optB88-vdW run on Cs3 S2 Se2 Ta1 (space group Fmm2), +1% (001) biaxial strain finished: calculated band gap = 2.51 eV
HSE run on ordered Pd2Ge0.5Si0.5 (space group P4/mmm) finished: calculated band gap = 0.00 eV
r²SCAN run on LaBiSc2O6 (space group R3), on the lattice of LaBiAl2O6 finished: calculated band gap = 3.03 eV
HSE run on InVO4 (space group Cmcm), +0.75% biaxial strain in the (100) plane finished: calculated band gap = 4.71 eV